First-principles data

| crystal | symmetry | case | functional | remark | result |
|---|---|---|---|---|---|
| low-density amorphous SiO2 | - | one CO molecule, most stable location in one simulation box, center-to-nearest-atom distance in undisturbed glass: 3.34 Å, shortest contact: C···O 3.10 Å | PBE0-D3(BJ) on r²SCAN+rVV10 geometries | not checked against measurements; the glass is a bond-switching model | gas insertion energy E_ins (w.r.t. the free gas, negative for binding) -0.32 eV |
| metal-ferroelectric-metal stack of (001)-oriented P4mm BaTiO3 and Ir(001) electrodes at zero bias | - | 17 cation planes thick, ending in TiO2, fcc Ir strained to fit the film, abrupt single-domain model | r²SCAN+rVV10 | not checked against measurements | out-of-plane strain ε33 at the film's midplane (reference: bulk at the same in-plane lattice) -1.0 %; mean out-of-plane polar shift between the cation and anion sublattices in the bulk 0.14 Å |
| hydroxylated monoclinic HfO2(-111) surface (2.3 terminal OH/nm², 2.3 bridging OH/nm²) | - | surface O atom (bonded to Hf, and to Hf of the adsorbate; accepting an H bond from O; level with the adsorbate-free surface's top heavy atom) beside the adsorbed product of the step O-H* + Hf(OMe)4 → O-Hf(OMe)3* + MeOH, coverage 0.76 × 10¹⁴ cm⁻² | HSE06 ΔSCF on r²SCAN+rVV10 geometries | its lab check passed, but had no case like this; the product may have lower forms | oxygen 1s ionisation energy referred to the adsorbate-free surface's vacuum level after calibration against a single measured line 535.02 eV; O 1s CLS relative to the substrate component -0.17 eV |
| Cu(111) (clean surface) | - | reaction [C2H3O2]* + HfI4 → I* + [C2H3O2]HfI3* at a full inhibitor layer of acetic acid (bound by AcOH → C2H3O2* + ½ H2; 6.7 per nm²), cell footprint 1.48 nm² | r²SCAN+rVV10 | - | length of the reacting Hf–O bond in the transition-state structure 1.93 Å; length of the reacting Hf–I bond in the transition-state structure 3.57 Å; length of the reacting I–Cu bond in the transition-state structure 2.74 Å |
| W(110) (clean surface) | - | reaction [CH2O]* + Mo(PhEt)2 → [CH2O]Mo(PhEt)* + PhEt (Mo(PhEt)2 = bis(ethylbenzene)molybdenum) at a full inhibitor layer of trimethoxy(propyl)silane (bound by Si(nPr)(OMe)3 → SiC5H13O2* + CH2O* + ½ H2; 2.0 per nm²), 1.48 nm² slab cell, gas phase at 10 Pa | transition-state theory on optB88-vdW//r²SCAN+rVV10 | not checked against measurements; from a constrained structure, not a true saddle; the true top may be higher; with estimated vibrations | log10 of the first-order rate constant for reaction of the adsorbed species, in s⁻¹, at 250 °C -7.2 |
| bare TiN(100) | - | N atom (in N2; bonded to N, and to Ti of the surface) of reacted N2O (split into N2 (on Ti) and O (on Ti)), coverage 0.86 per nm² | RPBE ΔSCF on r²SCAN+rVV10 geometries | not checked against measurements; other products may be lower | core-level N 1s binding-energy shift (relative to N bonded to N and O in gaseous N2O, after adding the adsorbate-free surface's work function) -9.42 eV |
| InN | P63mc | threading mixed (a+c) dislocation, Burgers vector 1/3⟨11-23⟩, line along [0001], glide plane (1-100), core structure: 5/7 ring, dipole array with cores 21 Å apart | r2SCAN | not checked against measurements | lowest Voronoi volume change per atom with respect to the bulk, dislocation core -9.9 %; maximum Voronoi volumetric strain of an atom in the core, relative to bulk 12.1 % |
| CuAu-ordered GaAlAs2 | P-4m2 | Li on Al's site, an ordered alloy | r2SCAN | - | Q_Bader(Li), q = 0 0.85 e; Q_Bader(Li), q = -1 0.85 e; Q_Bader(Li), q = -2 0.85 e |
| Al(N(CH3)2)I2/Al3Sc(111) (Al/Sc-terminated) | - | - | RPBE//rev-vdW-DF2 | the same calculation in rev-vdW-DF2 missed its lab check | energy of adsorption (negative = exothermic) -0.96 eV; E_form (ref. Al(s), CH4(g), NH3(g), HI(g), H2(g)) -0.76 eV |
| decomposition of surface-bound SiFCH3 to surface-bound SiCH3 and fluorine adatom on Ir(111) | - | - | optB88-vdW//rev-vdW-DF2 | the same calculation in rev-vdW-DF2 missed its lab check | activation barrier relative to the adsorbed reactant 1.11 eV |
| gaseous RuFCl3 | - | name: trichlorofluororuthenium | binary-encounter-Bethe (BEB) theory on Hartree-Fock orbitals with an ωB97M-V threshold | not checked against measurements; Hartree-Fock's electronic state may differ from DFT's; a ground state's spin is unsure | σ_max (total electron-impact ionization) 13.8 Å²; electron energy at the ionization cross section maximum 80 eV |
| pristine α-Al2O3(0001) | - | ordered monolayer of the thiol C11H24S (R-SH → RS* + H*, R = undecyl, H* on a surface anion), surface density 3.41 molecules per nm², 2 in each cell | rev-vdW-DF2 | - | number of gauche defects in the chains 0 per cell; average number of bonds between adsorbate and surface, Nb 1 per molecule; average length of the bonds between the molecule's sulfur and surface aluminum 2.22 Å |